We ran DFT-HSE06 on MnGaO3 in Pnma, No. 62 and found that its computed energy band gap is 2.82 eV.
We ran DFT-r2SCAN on LaMg2GaO5 in C2/m, No. 12 and found that its magnetic moment is 0.00 μB/atom.